* amorphous InGaZnO4, Ga atom (bonded to 4 O; 2.62 Å from the defect) at interstitial H (charge -1; as a hydroxyl; nearest metals Zn at 2.4 Å, Ga at 2.6 Å, In at 2.6 Å, In at 2.9 Å and Zn at 3.2 Å): LAK on r²SCAN geometries (remark: such values missed their lab check; a learned potential made the glass; it may ionize in a larger cell; metals trap two of the electrons, and in HSE06 such forms are almost never as stable as charge +1; includes a lasting rearrangement of the glass) nuclear quadrupole coupling constant C_Q of ⁷¹Ga -16.1 MHz
* amorphous form of Ga2O3, Ga atom (bonded to 4 O; to 5 O without the defect; 3.82 Å from the defect) at an O vacancy (charge +2; the missing O was bonded to 3 Ga; nearest metals Ga at 2.4 Å, Ga at 2.4 Å, Ga at 3.0 Å, Ga at 3.2 Å and Ga at 3.5 Å): r2SCAN (remark: such values missed their lab check; a learned potential made the glass; includes a lasting rearrangement of the glass) nuclear quadrupole coupling constant C_Q of ⁷¹Ga 18.1 MHz, η_Q 0.83
* amorphous Ga-Zn oxide (Ga:Zn = 1:1), Ga atom (bonded to 5 O; to 4 O without the defect; 3.71 Å from the defect) at an O vacancy (charge +2; the missing O was bonded to 1 Ga and 3 Zn; nearest metals Ga at 2.1 Å, Zn at 2.2 Å, Zn at 2.2 Å, Zn at 2.2 Å and Ga at 3.0 Å): LAK on r²SCAN geometries (remark: such values missed their lab check; a learned potential made the glass; includes a lasting rearrangement of the glass) nuclear quadrupole coupling constant C_Q of ⁷¹Ga -26.7 MHz
* Ga-Zn-O in the amorphous phase (Ga:Zn at. ratio 2:1), Ga atom (bonded to 4 O at 1.84 to 1.87 Å), melt-quench model no. 1, without defects: r²SCAN with semicore states (remark: such values missed their lab check; a learned potential made the glass) nuclear quadrupole coupling constant C_Q of ⁷¹Ga 21.6 MHz
* amorphous In-Ga-Zn-O (In:Ga:Zn = 1:3:2), Ga atom (bonded to 4 O at 1.80 to 1.87 Å) (the higher in coupling of 2 such), melt-quench model no. 7, without defects: LAK on r²SCAN geometries (remark: such values missed their lab check; a learned potential made the glass) nuclear quadrupole coupling constant C_Q of ⁷¹Ga 17.0 MHz
* amorphous In-Ga oxide (In:Ga = 1:1), Ga atom (bonded to 4 O; 2.92 Å from the defect) at interstitial H (charge -1; as a hydroxyl; nearest metals Ga at 2.4 Å, In at 2.6 Å, Ga at 2.9 Å, Ga at 3.0 Å and Ga at 3.1 Å): r2SCAN (remark: such values missed their lab check; a learned potential made the glass; metals trap two of the electrons, and in HSE06 such forms are almost never as stable as charge +1; includes a lasting rearrangement of the glass) nuclear quadrupole coupling constant C_Q of ⁷¹Ga 17.3 MHz, η_Q 0.53
* amorphous In-Ga-Zn oxide (In:Ga:Zn = 2:2:1), Ga atom (bonded to 4 O at 1.81 to 1.90 Å) (the higher in coupling of 2 such), defect-free, quenched sample 3: HSE06 on r²SCAN geometries (remark: such values missed their lab check; a learned potential made the glass) nuclear quadrupole coupling constant C_Q of ⁷¹Ga 19.2 MHz